First-principles data

With r2SCAN, we obtain for Rh₂CuNiAl₂ (Fmm2) a near-Fermi-level density of states (DOS, window half-width ≈ 0.4 eV) of 0.603 states/eV per atom and a ΔH_mix relative to RhCuAl (Fmmm) and RhNiAl (Fmmm) of 21.32 meV per atom.
With LDA, we obtain for the neutral Ca(Al) defect (12-fold site) in CaMn₄Al₈ (Immm) (supercell size: 26 atoms) a near-Fermi-level density of states (DOS, window half-width ≈ 0.4 eV) of 0.812 states/eV per atom, a total magnetic moment per cell of 0.027 μB and a largest local magnetic moment (spin contribution) of 0.018 μB.
With r²SCAN+rVV10, we obtain for the Al(Si) defect (site 5 of 6) in SnGe₃Si₃ (Cm) (substitution level 1/18) a calculated energy gap between occupied and unoccupied states of 0.000 eV.
Calculations on a TaIrSi(001) slab (Pnma) (slab thickness = 7.3 Å) with PBEsol yield an E_vac − EF of 4.69 eV.
Calculations on a (001) slab of westerveldite (FeAs) (slab thickness = 8.9 Å) with PBEsol (remark: not the ground state; doubtful) yield a near-Fermi-level density of states (DOS, window half-width ≈ 0.2 eV) of 1.019 states/eV per atom, a spin polarization near EF of -38.83 % and a largest local magnetic moment (spin contribution) of 1.903 μB.
With MACE-MPA-0 (machine-learned potential), we obtain for a FeCu₈(001) slab (I4/mmm) (slab thickness = 3.5 Å) (remark: not the ground state) a surface energy of 1.45 J/m².
With r2SCAN, we obtain for a TaRuCoZn(110) slab (F4̄3m) (slab thickness = 16.9 Å) a surface energy of 2.68 J/m².
With r²SCAN+rVV10, we obtain for IrNi₃CuAl₅ (P4mm) a near-Fermi-level density of states (DOS, window half-width ≈ 0.2 eV) of 0.320 states/eV per atom.
Calculations on a Pd₇Al₃(110) slab (C2/m) (slab thickness = 15.4 Å) with vdW-DF3-opt1 yield a near-Fermi-level density of states (DOS, window half-width ≈ 0.2 eV) of 0.348 states/eV per atom.
Calculations on a NiAl₂(100) slab (I4/mmm) (slab thickness = 10.0 Å) with HSE06 yield a near-Fermi-level density of states (DOS, window half-width ≈ 0.2 eV) of 0.426 states/eV per atom.
With LDA, we obtain for S substituting for N (3-fold site) in W2N3 (P63/mmc) (1 in 24) a near-Fermi-level density of states (DOS, window half-width ≈ 0.4 eV) of 0.375 states/eV per atom.
Calculations on a NbW₈(100) slab (I4/mmm) (slab thickness = 14.3 Å) with r2SCAN yield a nearest-neighbor distance averaged over all atoms of 2.686 angstrom, a vertical distance between the film's topmost and bottommost nuclei of 12.68 angstrom and a minimum interatomic distance of 2.533 angstrom.
With HISS, we obtain for an Ir₂InO₆(112̄0) slab (P3̄1m) (slab thickness = 7.7 Å) (remark: doubtful: the cells may differ in a second way, such as a distortion that only some of them made, so their differences needn't come from the stated change) a magnetic moment of 0.26 Bohr magnetons per atom.
With HSE06, we obtain for a Ti₃In(111) slab (Pm3̄m) (slab thickness = 7.1 Å) a calculated electronic band gap of 0.00 eV.
Calculations on the neutral Sᵢ defect in BaLaCuS₂Se (Cmcm) (supercell size: 36 atoms) with r2SCAN yield a maximum host-atom displacement of 0.457 angstrom.
With GAM, we obtain for Zr₂PdPt₃Si₄ (C222) (remark: doubtful: it includes the strain energy of another functional's geometry) a ΔH_mix relative to ZrPt₂Si₂ (I4/mmm) and ZrPd₂Si₂ (I4/mmm) of -15.33 meV per atom.
With rVV10, we obtain for VS₂ (R3m) a near-Fermi-level density of states (DOS, window half-width ≈ 0.4 eV) of 0.454 states/eV per atom, a spin polarization near EF of -40.35 %, a GH of 27.59 GPa, a Young's modulus (Voigt–Reuss–Hill average) of 69.88 GPa, a largest local magnetic moment (spin contribution) of 0.784 μB and a νH of 0.266.
Calculations on a neutral O interstitial in ZrPd14Au (P4/mmm) (32-atom cell) with PBEsol yield a near-Fermi-level density of states (DOS, window half-width ≈ 0.4 eV) of 1.158 states/eV per atom.
With PET-MAD-S 1.6 (machine-learned potential), we obtain for RbTlIn2I4 (P2/m) a cell volume per atom of 44.4 Å^3/atom.
Calculations on the Cl(O) defect (site 4 of 4) in Ba₂ZnSi₂O₇ (C2/c) (substitution level 1/14) with r²SCAN-L yield a calculated largest eigenvalue gap in the neighborhood of the Fermi level of 2.751 eV and a calculated energy gap between occupied and unoccupied states of 0.403 eV.
With r²SCAN+rVV10, we obtain for a sheet of MnPdO4 (C2/m) (1 layer) (remark: not the ground state) a cleaving energy of 0.37 J/m².
With r²SCAN+D3(BJ)-ATM, we obtain for the neutral Tiᵢ defect in Ti₄N (Pm3̄m) (in the nitrogen-rich limit, using a cell of 35 atoms) an energy of formation of 4.71 eV.
With r2SCAN, we obtain for a neutral As vacancy (site 1 of 3) in Ga6AlAs7 (R3) (42-atom cell) (remark: doubtful) a calculated largest eigenvalue gap in the neighborhood of the Fermi level of 0.700 eV.
Calculations on an ordered W₀.₅Mo₀.₅Si₀.₅Ge₁.₅(010) slab (Cm) (slab thickness = 8.2 Å) with PBEsol yield an E_vac − EF of 4.78 eV.